Calculated properties

Compound, Space group, System, Theory, Work function Φ [eV]
WMo, P4/nmm, "(100) surface, 4.4 Å film", PBEsol, 4.5
CaC12, "P6/mmm, #191", "free-standing 2D crystal, N = 3 layers", rev-vdW-DF2, 3.8
Sc6Au5Ag, -, "slab model of the (010) surface, t_film ≈ 7 Å, surface ∥ parent {110}_cubic, outermost Au → Pd", HSE06, 3.4
AuGa, -, "slab model of the (10-10) surface, ≈10 Å thick, Ga → Pb substitution at the outermost Ga sites", HSE06, 3.8